formula  theory  interface energy [J m⁻²]
Zr5Si3/GaAs(110) interface  r2SCAN meta-GGA  0.0218
NiAs on ZnS(001)  r2SCAN meta-GGA  1.08
Mo/In2AsP(001) interface  r2SCAN meta-GGA  0.690
Dy/AlP(110) interface  r2SCAN meta-GGA  -2.36
Rh on Ga2AsSb(110)  r2SCAN meta-GGA  -0.111
NiGe on BeTe(110)  r2SCAN meta-GGA  1.39
TiGe2/ZnTe(001) interface  r2SCAN meta-GGA  0.981
ScSi/Si(110) interface  r2SCAN meta-GGA  1.02
RhGe/CdS(000-1) interface  r2SCAN meta-GGA  1.34
TiAl on ZnTe(110)  r2SCAN meta-GGA  0.850
Sn/Ga2AsSb(001) interface  r2SCAN meta-GGA  0.435
AuGa2 on CdSe(0001)  r2SCAN meta-GGA  0.277
In/GaP(100) interface  r2SCAN meta-GGA  0.341
K on Si(001)  r2SCAN meta-GGA  0.140
Ti2AlC/InGaAs2(001) interface  r2SCAN meta-GGA  -0.0378
Mg/Ge(110) interface  r2SCAN meta-GGA  0.202